First-principles data

DFT-r2SCAN predicts that La5Co2Sb (I4/mcm) has a Co-site Vzz of 3.66 ×10²¹ V/m², an asymmetry parameter η of the Co EFG tensor of 0.50, an unsigned quadrupole coupling constant (QCC) of Co of 37.2 MHz, a Co NQR frequency ν_NQR (highest line) of 7.76 MHz, a Sb-site Vzz of -0.99 ×10²¹ V/m² and an asymmetry parameter η of the Sb EFG tensor of 0.93.